The etch step F2(g) → F (on a further H) + F (on the site's own Si), with the surface's Si-Si (the named bond) and Si-H parted, which frees HF (the first reaction of F2 near the Si-Si back bond of (*Si)(*SiH)2SiF) on H-covered Si(110) with one adatom bound to each topmost Si (simulation cell of 1.25 nm²) was studied in r²SCAN+rVV10, where its dipole change Δμ per cell along the outward surface normal (adsorbed-product state minus starting surface) equals -0.14 e Å.